Simulation summary

Compound, Symmetry, System, Functional, D(E) averaged from about 0.4 eV below to about 0.4 eV above E_F [states/eV per atom]
TiSnSe4, #11, "In substitutional on Sn, 16.7% In", PBE+D3(BJ), 0.307
Sn4C3Ge, #160, -, rev-vdW-DF2, 0.160
rock-salt SnAs, Fm-3m, "Ge substituting for As, 1 in 16", r2SCAN, 0.350
TiWCu, #156, "neutral Cu antisite on the W site, 27-atom cell", PBE, 1.116